Computed values

compound; symmetry; case; functional; result
wurtzite aluminum nitride; P63mc; Mg-on-Al substitution next to an Y-on-Al substitution, charge +1, spin 1, about C1 symmetry, nucleus: Al with 4 N at 1.86 to 1.90 Å, 3.31 Å from the atom with the most spin; hybrid DFT (HSE06); "²⁷Al nuclear quadrupole coupling constant (NQCC) 5.17 MHz; η 0.86; atomic spin population (Voronoi partitioning) -0.006 electrons; s-orbital spin population in the atom's PAW sphere -0.003 electrons; Np↑ − Np↓ in the atom's PAW sphere -0.005 electrons; d-orbital spin population in the atom's PAW sphere 0.004 electrons"
sapphire (alumina); -; Ca-on-Al substitution next to a missing O atom, charge +2, spin 1/2, about C1 symmetry, nucleus: Al with 6 O at 1.84 to 2.02 Å, 2.02 Å from the atom with the most spin; PBEsol on HSE06 geometries; "²⁷Al nuclear quadrupole coupling constant (NQCC) 2.51 MHz; atomic spin population (Voronoi partitioning) -0.004 electrons"